Calculations on Bi1 In1 Mo1 O6 (space group Pca21) with DFT (r2SCAN) yield a highest longitudinal piezoelectric stress constant of 2.27 C/m², a maximum longitudinal piezoelectric coefficient d33 of 17.9 pC/N, a maximum longitudinal piezoelectric voltage coefficient of 68.3 mV m/N, a highest piezoelectric charge constant in shear of 40.2 pC/N, a hydrostatic piezoelectric coefficient dh of 16.5 pC/N and a highest piezoelectric coupling k² for thickness-longitudinal vibration of 13.6 %.
With DFT (r2SCAN), we obtain for GaAsO4 (space group I-4) a highest longitudinal piezoelectric stress constant of 0.24 C/m², a maximum longitudinal piezoelectric coefficient d33 of 7.2 pC/N, a maximum longitudinal piezoelectric voltage coefficient of 155.4 mV m/N, a highest piezoelectric charge constant in shear of 26.8 pC/N, a hydrostatic piezoelectric coefficient dh of 0.0 pC/N and a highest piezoelectric coupling k² for thickness-longitudinal vibration of 2.5 %.
With DFT (PBEsol), we obtain for Cl3 K1 Sn1 (space group R3c) a highest longitudinal piezoelectric stress constant of 1.25 C/m², a hydrostatic piezoelectric coefficient dh of 47.3 pC/N, a highest piezoelectric coupling k² for thickness-longitudinal vibration of 37.7 %, a maximum thickness-shear electromechanical coupling coefficient k² of 53.1 %, a max. clamped-film piezoelectric constant e31,f of 1.03 C/m² and a (e31,f²/ε)_max of 4.7 GPa.
Calculations on K1 Na1 Nb2 O6 (space group R3) with DFT (PBEsol) yield a highest longitudinal piezoelectric stress constant of 8.80 C/m², a hydrostatic piezoelectric coefficient dh of 19.4 pC/N, a highest piezoelectric coupling k² for thickness-longitudinal vibration of 55.7 %, a lowest principal piezoelectric d coefficient (E ∥ polar axis) of 3.2 pC/N and a maximum thickness-shear electromechanical coupling coefficient k² of 91.5 %.
With DFT (PBEsol), we obtain for F4 Mg1 Sr1 (space group Cmc21) a highest longitudinal piezoelectric stress constant of 0.96 C/m², a hydrostatic piezoelectric coefficient dh of 1.7 pC/N, a highest piezoelectric coupling k² for thickness-longitudinal vibration of 7.7 %, a lowest principal piezoelectric d coefficient (E ∥ polar axis) of -1.7 pC/N, a maximum thickness-shear electromechanical coupling coefficient k² of 39.1 % and a max. clamped-film piezoelectric constant e31,f of 1.86 C/m².
With r2SCAN+rVV10, we obtain for I4 Li3 Na1 (space group Pca21) a highest longitudinal piezoelectric stress constant of 0.39 C/m², a maximum longitudinal piezoelectric coefficient d33 of 54.3 pC/N, a maximum longitudinal piezoelectric voltage coefficient of 746.0 mV m/N, a highest piezoelectric charge constant in shear of 66.2 pC/N, a hydrostatic piezoelectric coefficient dh of 10.5 pC/N and a highest piezoelectric coupling k² for thickness-longitudinal vibration of 15.5 %.
With DFT (PBEsol), we obtain for Br4 Hg1 Li2 (space group Pmn21) a highest longitudinal piezoelectric stress constant of 0.28 C/m², a maximum longitudinal piezoelectric coefficient d33 of 21.0 pC/N, a maximum longitudinal piezoelectric voltage coefficient of 296.1 mV m/N, a highest piezoelectric charge constant in shear of 37.2 pC/N, a hydrostatic piezoelectric coefficient dh of 2.8 pC/N and a highest piezoelectric coupling k² for thickness-longitudinal vibration of 5.9 %.
Calculations on B1 Be2 Li1 S4 (space group Pmn21) with DFT (r2SCAN) yield a highest longitudinal piezoelectric stress constant of 0.07 C/m², a maximum longitudinal piezoelectric coefficient d33 of 0.5 pC/N, a maximum longitudinal piezoelectric voltage coefficient of 8.7 mV m/N, a highest piezoelectric charge constant in shear of 1.4 pC/N, a hydrostatic piezoelectric coefficient dh of 0.5 pC/N and a highest piezoelectric coupling k² for thickness-longitudinal vibration of 0.1 %.